Simulation summary

Calculations on BP (F-43m) with Te on 6.25% of the P sites (2.7×10²¹ cm⁻³) (periodic array of neutral dopants, at the undoped r2SCAN lattice, no spin-orbit coupling) with DFT-r2SCAN (remark: the same calculation in HSE06 missed its lab check) yield a calculated shift in band-gap energy when the undoped host is given as many electrons, balanced by a uniform positive background charge of -0.020 eV, a Drude effective mass of the pure host with as many conduction electrons on a homogeneous positive background of 0.443 m_e and a Drude plasma frequency of the pristine host with the same electron concentration and a uniform compensating background of 2.89 eV. With DFT-r2SCAN, we obtain for Se-doped BP (F-43m, 3.12% of P sites substituted, 1.3×10²¹ cm⁻³) (neutral dopants in a periodic supercell, undoped r2SCAN lattice parameters, without SOC) (remark: the same calculation in HSE06 missed its lab check) a calculated shift in band-gap energy when the undoped host is given as many electrons, balanced by a uniform positive background charge of -0.010 eV, a Drude effective mass of the pure host with as many conduction electrons on a homogeneous positive background of 0.413 m_e and a Drude plasma frequency of the pristine host with the same electron concentration and a uniform compensating background of 2.11 eV. Calculations on Hf-substituted α-Ga2O3 (R-3c) ([Hf] = 1.3×10²¹ cm⁻³, 3.12% of Ga sites) (neutral dopants in a periodic supercell, undoped r2SCAN lattice parameters, without SOC) with TASK on r²SCAN geometries (remark: the same calculation in HSE06 missed its lab check) yield a calculated shift in band-gap energy when the undoped host is given as many electrons, balanced by a uniform positive background charge of -0.036 eV, a Drude effective mass of the pure host with as many conduction electrons on a homogeneous positive background of 0.445 m_e and a Drude plasma frequency of the pristine host with the same electron concentration and a uniform compensating background of 2.00 eV. Calculations on substitutionally Ce-doped MgZnO2 (Pmc21, 12.5% of Zn sites, 2.6×10²¹ cm⁻³) (ordered alloy phase, periodic dopants in the neutral charge state, undoped r2SCAN lattice vectors, spin-orbit effects omitted) with HSE06 on r²SCAN geometries (remark: this method missed its lab check) yield a calculated shift in band-gap energy when the undoped host is given as many electrons, balanced by a uniform positive background charge of -0.304 eV, a blue shift of the absorption edge of the undoped host at the same electron concentration in jellium of 1.417 eV, a Drude effective mass of the pure host with as many conduction electrons on a homogeneous positive background of 0.547 m_e and a Drude plasma frequency of the pristine host with the same electron concentration and a uniform compensating background of 2.58 eV. Calculations on V-doped SiGe (F-43m, 6.25% of Si sites substituted, 1.5×10²¹ cm⁻³) (ordered alloy phase, periodic dopants in the neutral charge state, undoped r2SCAN lattice vectors, spin-orbit effects omitted) with DFT-r2SCAN (remark: the same calculation in HSE06 missed its lab check) yield a calculated band gap change of the undoped host at the same hole concentration in a jellium background of 0.032 eV, a m*_opt (undoped host + jellium, same hole concentration) of 0.349 m_e and a ħω_p (unscreened, undoped host with jellium background, equal hole density) of 2.41 eV. With LAK on r²SCAN geometries, we obtain for c-Ge (Fd-3m) at a substitutional V doping level of 3.4×10²⁰ cm⁻³ (atomic fraction 0.781%) (neutral dopants on a regular lattice, r2SCAN cell of the dopant-free crystal, SOC off, L valley used for the CBM) (remark: the same calculation in HSE06 missed its lab check) a calculated band gap change of the undoped host at the same hole concentration in a jellium background of 0.002 eV, an increase in the absorption threshold energy on adding the same number of holes to the undoped host in jellium of 0.402 eV, a m*_opt (undoped host + jellium, same hole concentration) of 0.279 m_e and a ħω_p (unscreened, undoped host with jellium background, equal hole density) of 1.30 eV. With LAK on r²SCAN geometries, we obtain for Si3Ge:Zn (P-4m2, [Zn] = 7.5×10²⁰ cm⁻³, 6.25% of Ge sites) (ordered alloy phase, periodic dopants in the neutral charge state, undoped r2SCAN lattice vectors, spin-orbit effects omitted) (remark: the same calculation in HSE06 missed its lab check) a calculated band gap change of the undoped host at the same hole concentration in a jellium background of 0.030 eV, a m*_opt (undoped host + jellium, same hole concentration) of 0.391 m_e and a ħω_p (unscreened, undoped host with jellium background, equal hole density) of 2.30 eV. With HSE06 on r²SCAN geometries, we obtain for AlAs:C (F-43m, N_C = 6.8×10²⁰ cm⁻³, 3.12% of As sites) (neutral dopants in a periodic supercell, undoped r2SCAN lattice parameters, without SOC) (remark: this method missed its lab check) a calculated band gap change of the undoped host at the same hole concentration in a jellium background of 0.004 eV, a m*_opt (undoped host + jellium, same hole concentration) of 0.529 m_e and a ħω_p (unscreened, undoped host with jellium background, equal hole density) of 1.33 eV. Calculations on InAs:Ca (F-43m, N_Ca = 5.6×10²⁰ cm⁻³, 3.12% of In sites) (periodic doping, neutral charge state, lattice vectors held at pristine r2SCAN+rVV10 values, SOC off) with DFT-r2SCAN (remark: the same calculation in HSE06 missed its lab check) yield a calculated band gap change of the undoped host at the same hole concentration in a jellium background of 0.010 eV, an increase in the absorption threshold energy on adding the same number of holes to the undoped host in jellium of 0.405 eV, a m*_opt (undoped host + jellium, same hole concentration) of 0.476 m_e and a ħω_p (unscreened, undoped host with jellium background, equal hole density) of 1.27 eV. With LAK on r²SCAN geometries, we obtain for InAlP2 (P-4m2) with Be on 6.25% of the Al sites (6.8×10²⁰ cm⁻³) (ordered alloy, periodic array of neutral dopants, at the undoped r2SCAN lattice, no spin-orbit coupling) (remark: the same calculation in HSE06 missed its lab check) a calculated band gap change of the undoped host at the same hole concentration in a jellium background of 0.024 eV, a m*_opt (undoped host + jellium, same hole concentration) of 0.705 m_e and a ħω_p (unscreened, undoped host with jellium background, equal hole density) of 1.15 eV. With LAK on r²SCAN geometries, we obtain for cubic BN (F-43m) with Si on 6.25% of the B sites (5.3×10²¹ cm⁻³) (periodic array of neutral dopants, at the undoped r2SCAN lattice, no spin-orbit coupling) (remark: the same calculation in HSE06 missed its lab check) a calculated shift in band-gap energy when the undoped host is given as many electrons, balanced by a uniform positive background charge of -0.099 eV, a Drude effective mass of the pure host with as many conduction electrons on a homogeneous positive background of 0.482 m_e and a Drude plasma frequency of the pristine host with the same electron concentration and a uniform compensating background of 3.90 eV. With HSE06 on r²SCAN geometries, we obtain for Fd-3m Ge_(1−x)Zn_x with x = 1.56% (6.8×10²⁰ substitutional Zn atoms per cm³) (neutral dopants on a regular lattice, r2SCAN cell of the dopant-free crystal, SOC off, L valley used for the CBM) (remark: this method missed its lab check; the band edge that is followed isn't the host's outermost in this method) a calculated band gap change of the undoped host at the same hole concentration in a jellium background of -0.029 eV. Calculations on Hg-doped GaAs (F-43m, 6.25% of Ga sites substituted, 1.4×10²¹ cm⁻³) (neutral dopants in a periodic supercell, undoped r2SCAN lattice parameters, without SOC) with LAK on r²SCAN geometries (remark: the same calculation in HSE06 missed its lab check) yield a calculated band gap change of the undoped host at the same hole concentration in a jellium background of 0.001 eV, an increase in the absorption threshold energy on adding the same number of holes to the undoped host in jellium of 0.626 eV, a m*_opt (undoped host + jellium, same hole concentration) of 0.456 m_e and a ħω_p (unscreened, undoped host with jellium background, equal hole density) of 2.04 eV. Calculations on R3m γ-InSe with 3.12% Si_In (Si concentration 5.3×10²⁰ cm⁻³) (layered bulk, q = 0 dopants in a periodic supercell, site adjacent to 3 Se and 1 In on the +z side of its layer, cell fixed at the host r2SCAN+rVV10 lattice, dopant site 3m, spin-orbit coupling not included) with TASK on r²SCAN+rVV10 geometries (remark: the same calculation in HSE06 missed its lab check; another form is close in energy, and other methods may prefer it) yield a calculated shift in band-gap energy when the undoped host is given as many electrons, balanced by a uniform positive background charge of -0.018 eV. With DFT-r2SCAN, we obtain for GaSb:Ge (F-43m, N_Ge = 5.5×10²⁰ cm⁻³, 3.12% of Sb sites) (periodic doping, neutral charge state, lattice vectors held at pristine r2SCAN+rVV10 values, SOC off) (remark: the same calculation in HSE06 missed its lab check) a calculated band gap change of the undoped host at the same hole concentration in a jellium background of 0.001 eV, an increase in the absorption threshold energy on adding the same number of holes to the undoped host in jellium of 0.487 eV, a m*_opt (undoped host + jellium, same hole concentration) of 0.321 m_e and a ħω_p (unscreened, undoped host with jellium background, equal hole density) of 1.54 eV. With TASK on r²SCAN geometries, we obtain for Be-doped BP (F-43m, 6.25% of B sites substituted, 2.7×10²¹ cm⁻³) (neutral dopants in a periodic supercell, undoped r2SCAN lattice parameters, without SOC) (remark: the same calculation in HSE06 missed its lab check) a calculated band gap change of the undoped host at the same hole concentration in a jellium background of 0.040 eV, a m*_opt (undoped host + jellium, same hole concentration) of 0.404 m_e and a ħω_p (unscreened, undoped host with jellium background, equal hole density) of 3.02 eV. With LAK on r²SCAN geometries, we obtain for Si-doped BAs (F-43m, 6.25% of As sites substituted, 2.3×10²¹ cm⁻³) (neutral dopants in a periodic supercell, undoped r2SCAN lattice parameters, without SOC) (remark: the same calculation in HSE06 missed its lab check) a calculated band gap change of the undoped host at the same hole concentration in a jellium background of 0.036 eV, a m*_opt (undoped host + jellium, same hole concentration) of 0.389 m_e and a ħω_p (unscreened, undoped host with jellium background, equal hole density) of 2.84 eV. With TASK on r²SCAN geometries, we obtain for AlAs:Cd (F-43m, N_Cd = 6.8×10²⁰ cm⁻³, 3.12% of Al sites) (neutral dopants in a periodic supercell, undoped r2SCAN lattice parameters, without SOC) (remark: the same calculation in HSE06 missed its lab check) a calculated band gap change of the undoped host at the same hole concentration in a jellium background of 0.028 eV, a m*_opt (undoped host + jellium, same hole concentration) of 0.557 m_e and a ħω_p (unscreened, undoped host with jellium background, equal hole density) of 1.30 eV. With HSE06 on r²SCAN geometries, we obtain for F-substituted rutile GeO2 (P42/mnm) ([F] = 2.2×10²¹ cm⁻³, 3.12% of O sites) (neutral dopants in a periodic supercell, undoped r2SCAN lattice parameters, without SOC) (remark: this method missed its lab check) a calculated shift in band-gap energy when the undoped host is given as many electrons, balanced by a uniform positive background charge of -0.178 eV, a blue shift of the absorption edge of the undoped host at the same electron concentration in jellium of 1.782 eV, a Drude effective mass of the pure host with as many conduction electrons on a homogeneous positive background of 0.510 m_e and a Drude plasma frequency of the pristine host with the same electron concentration and a uniform compensating background of 2.46 eV. With HSE06 on r²SCAN geometries, we obtain for In2O3:Br (Ia-3, 4.17% of O sites, [Br] = 1.9×10²¹ cm⁻³) (neutral dopants in a periodic supercell, undoped r2SCAN lattice parameters, without SOC) (remark: this method missed its lab check) a calculated shift in band-gap energy when the undoped host is given as many electrons, balanced by a uniform positive background charge of -0.203 eV, a blue shift of the absorption edge of the undoped host at the same electron concentration in jellium of 1.597 eV, a Drude effective mass of the pure host with as many conduction electrons on a homogeneous positive background of 0.428 m_e and a Drude plasma frequency of the pristine host with the same electron concentration and a uniform compensating background of 2.48 eV. Calculations on Zn-doped Ge (Fd-3m, 3.12 at.% substitutional Zn, 1.4×10²¹ cm⁻³) (neutral dopants on a regular lattice, r2SCAN cell of the dopant-free crystal, SOC off, L valley used for the CBM) with HSE06 on r²SCAN geometries (remark: this method missed its lab check; the band edge that is followed isn't the host's outermost in this method) yield a calculated band gap change of the undoped host at the same hole concentration in a jellium background of -0.034 eV. With LAK on r²SCAN geometries, we obtain for AlAs (F-43m) with Zn on 3.12% of the Al sites (6.8×10²⁰ cm⁻³) (periodic array of neutral dopants, at the undoped r2SCAN lattice, no spin-orbit coupling) (remark: the same calculation in HSE06 missed its lab check) a calculated band gap change of the undoped host at the same hole concentration in a jellium background of 0.021 eV, a m*_opt (undoped host + jellium, same hole concentration) of 0.571 m_e and a ħω_p (unscreened, undoped host with jellium background, equal hole density) of 1.28 eV. Calculations on Cl-doped rutile GeO2 (P42/mnm) with 1.04% of the O sites substituted (7.5×10²⁰ cm⁻³) (neutral dopants in a periodic supercell, undoped r2SCAN lattice parameters, without SOC) with TASK on r²SCAN geometries (remark: the same calculation in HSE06 missed its lab check) yield a calculated shift in band-gap energy when the undoped host is given as many electrons, balanced by a uniform positive background charge of -0.006 eV, a blue shift of the absorption edge of the undoped host at the same electron concentration in jellium of 0.987 eV, a Drude effective mass of the pure host with as many conduction electrons on a homogeneous positive background of 0.427 m_e and a Drude plasma frequency of the pristine host with the same electron concentration and a uniform compensating background of 1.55 eV. With HSE06 on r²SCAN geometries, we obtain for O-substituted AlN (P63mc, N-site dopant fraction 2.78%, dopant concentration 1.3×10²¹ cm⁻³) (neutral dopants in a periodic supercell, undoped r2SCAN lattice parameters, without SOC) (remark: this method missed its lab check) a calculated shift in band-gap energy when the undoped host is given as many electrons, balanced by a uniform positive background charge of -0.101 eV.